HfTi2Al2, thin film exposing the (100) face, around 7 Å in thickness, indices relative to the ordered structure's axes / DFT (r2SCAN) / work function: 3.92 eV
tetragonal CaLaYAg (P4mm) / DFT-PBEsol (remark: doubtful) / mean Fermi velocity: 2.516 10⁵ m/s
hexagonal BeO (P6_3/m) / hybrid DFT (HSE06) / lattice constant a: 6.385 Å / lattice constant c: 2.744 Å / density: 2.572 g/cm³ / mean distance to the nearest neighbour: 1.579 Å / shortest distance between two atoms: 1.579 Å; vs lab value: BeO (P63mc): density = 2.9 g/cm³ (ceramic, 99.5% BeO)
tetragonal W2Cr(1 0 0) surface (I4/mmm), 7.6 Å thick film / DFT (r2SCAN) / surface energy: 3.61 J/m2